Simulation summary

compound & symmetry & case & method & energy of formation [eV] \\
\hline
alpha-copper(II) niobate & - & neutral vacancy on the Cu sublattice, Cu-rich & DFT (r2SCAN) & 3.42 \\
NaSmTe2 & R-3m & neutral Te vacancy, Te-rich & r²SCAN+rVV10 & 4.12 \\
Zn8TeSe7 & F-43m & neutral Se vacancy, site 24g at 0.5 0.25 0.25, Se-rich & DFT (r2SCAN) & 3.62 \\
ordered ZnSe₀.₅S₀.₅ & R3m, no. 160 & neutral vacancy on the Zn sublattice, site 3a at 0 0 0, Zn-rich & DFT (r2SCAN) & 3.79 \\